[DFT (LDA)] Lu2PBi (R-3m): electronic density of states near the Fermi level (within about 0.2 eV) = 0.336 states/eV per atom, avg. Fermi velocity v_F = 5.456 10⁵ m/s
[DFT-PBEsol] Os4Cd3Si3 (C2/m): lattice parameter a = 14.30 angstrom, lattice constant b = 2.984 angstrom, c = 7.127 angstrom, mass density = 13.22 g/cm^3, mean nearest-neighbour distance = 2.516 angstrom, conventional unit cell angle β = 102.3 degrees